First-principles data

With r2SCAN+rVV10, we obtain for the reaction C2H4(g) → C2H4* (addition to dangling bonds; one C atom bonds to each site) at the two atoms of one dimer (bare Ge and bare Ge) on otherwise Cl-covered Si(001) with a (2×1) reconstruction (2.36 nm² slab cell) a r(C-Ge) of the shorter of the two newly formed bonds in the final state of 2.02 Å and a product C–Ge distance for the longer of the two bonds formed in the reaction of 2.02 Å.